pristine Ru(0001), Mo atom (in Cl2Mo; bonded to 2 Cl, and to 4 Ru of the surface) of the adsorbed product of the step MoCl3* → MoCl2* + Cl* (earlier: MoCl5 dissociates at its bond to Cl, then the fragment gives Cl to the face), adsorbate coverage of 0.99 per nm² by r2SCAN+rVV10 (remark: the product may have lower forms) → min. Mo-Cl bond distance 2.35 Å, maximum Mo–Cl bond length 2.36 Å, d_min(Mo_ads–Ru_surf) 2.26 Å, max. Mo-Ru bond length (adsorbate-substrate) 3.01 Å, height relative to the topmost heavy atom of the surface before adsorption 1.8 Å
pristine Co(0001), Mo atom (in Cl4Mo; bonded to 4 Cl, and to 5 Co of the surface) of reacted MoCl5 (split into Cl4Mo (on Co) and Cl (on Co)), adsorbate coverage of 1.19 per nm² by r2SCAN+rVV10 (remark: other products may be lower) → min. Mo-Cl bond distance 2.41 Å, maximum Mo–Cl bond length 2.51 Å, d_min(Mo_ads–Co_surf) 2.20 Å, max. Mo-Co bond length (adsorbate-substrate) 3.08 Å, height relative to the topmost heavy atom of the surface before adsorption 2.0 Å